Li1 Mg5 Nb5 O21 S1 in Cc, No. 9 / r2SCANh / net magnetic moment μ 0.00 μ_B/atom
C1 La5 Sb3 in P6$_3$/mcm, No. 193 / DFT-r2SCAN / net magnetic moment μ 0.00 μ_B/atom
C3 N6 Y2 in C2/m, No. 12 / DFT-r2SCAN / net magnetic moment μ 0.00 μ_B/atom
S5 Si2 Sn1 in P4$_1$2$_1$2, No. 92 / r2SCAN+rVV10 / net magnetic moment μ 0.00 μ_B/atom
Cd1 F1 H2 O3 Tl1 in P2$_1$, No. 4 / HSE06+D3 / net magnetic moment μ 0.00 μ_B/atom
Ir2 Si2 Sr1 in P4/nmm, No. 129 / DFT-r2SCAN / net magnetic moment μ 0.00 μ_B/atom
ordered Ba$_2$Zr$_{0.75}$Ti$_{0.25}$Se$_{0.5}$S$_{3.5}$ in C2/m, No. 12 / vdW-DF3-opt2 / net magnetic moment μ 0.00 μ_B/atom
ordered ZrGe$_{0.5}$Si$_{1.5}$ in Pmma, No. 51 / DFT-r2SCAN / net magnetic moment μ 0.00 μ_B/atom
alpha-PbO2-type GeO$_2$ in Pbcn, No. 60 / r2SCAN+rVV10 / net magnetic moment μ 0.00 μ_B/atom
C1 Mo1 N2 Nb2 in Amm2, No. 38 / DFT-r2SCAN / net magnetic moment μ 0.00 μ_B/atom
Al1 O28 Si8 Y7 in P2, No. 3 / PBE0 / net magnetic moment μ 0.00 μ_B/atom
Ga1 Ho1 O3 in Ia-3, No. 206 / DFT-r2SCAN (remark: 4f moments left out) / net magnetic moment μ 0.00 μ_B/atom
alpha-Cu$_2$As$_2$O$_7$ / r2SCAN+U / net magnetic moment μ 0.00 μ_B/atom
Ga2 Hf1 in I4$_1$/amd, No. 141 / DFT-r2SCAN / net magnetic moment μ 0.00 μ_B/atom
Ge7Se12Cl4 in P-4 / r2SCAN+rVV10 / net magnetic moment μ 0.00 μ_B/atom
Fe2 Sc1 Si2 in I4/mmm, No. 139 / DFT-r2SCAN / net magnetic moment μ 0.97 μ_B/atom
Ca3MoO6 in Ia-3 / r2SCAN+U / net magnetic moment μ 0.00 μ_B/atom
K$_3$H(CO$_3$) in R-3c, No. 167 / r2SCAN+rVV10 / net magnetic moment μ 0.00 μ_B/atom
O6 Rb1 W2 in Cmmm, No. 65 / DFT-HSE06 / net magnetic moment μ 0.00 μ_B/atom
Ge1 Mg1 O5 Sr2 in Ima2, No. 46 / DFT-r2SCAN / net magnetic moment μ 0.00 μ_B/atom
Ag1 Ca1 O5 Re1 in P4/nmm, No. 129 / DFT-r2SCAN / net magnetic moment μ 0.00 μ_B/atom
Hg9Zn11Se16S4 in I-4 / r2SCAN+rVV10 / net magnetic moment μ 0.00 μ_B/atom
Al3 Ge3 H1 Na4 O12 in P-43n, No. 218 / DFT-r2SCAN / net magnetic moment μ 0.00 μ_B/atom
Al6 Ni1 O12 Ti1 in R3c, No. 161 / DFT-r2SCAN (remark: the magnetic order is undecided) / net magnetic moment μ 0.00 μ_B/atom
Cs3Na2CuAs2 in P63/mmc / r2SCAN+rVV10 / net magnetic moment μ 0.00 μ_B/atom
normal spinel Mg$_2$TiO$_4$ in Fd-3m, No. 227 / DFT-PBEsol / net magnetic moment μ 0.00 μ_B/atom
Al1 Ni1 Pt2 in I4/mmm, No. 139 / DFT-r2SCAN (remark: the magnetic order is undecided) / net magnetic moment μ 0.24 μ_B/atom
Ba2IrO6 in Fm-3m / DFT-r2SCAN / net magnetic moment μ 0.09 μ_B/atom
PbSnGe2Te4 in R3m / r2SCAN+rVV10 / net magnetic moment μ 0.00 μ_B/atom
O3 W1 in R3, No. 146 / DFT-r2SCAN / net magnetic moment μ 0.00 μ_B/atom
AuVO3 in Imma / DFT-r2SCAN / net magnetic moment μ 0.00 μ_B/atom
Ru3 Si1 Zr2 in P6$_3$/mmc, No. 194 / DFT-PBEsol / net magnetic moment μ 0.00 μ_B/atom